Nb₅Co₄Ge (space group P4/mmm)
functional: r2SCAN
largest site-resolved magnetic moment: 1.81 μ_B
μ_0M: 0.00 T
absolute DOS spin polarization at E_F: 0.00 %
FM stabilisation energy against the most favourable competing order: -10 meV per magnetic atom

Co₃In₇ (space group Im-3m)
functional: r2SCAN
largest site-resolved magnetic moment: 1.45 μ_B
μ_0M: 0.00 T
absolute DOS spin polarization at E_F: 0.00 %
FM stabilisation energy against the most favourable competing order: -53 meV per magnetic atom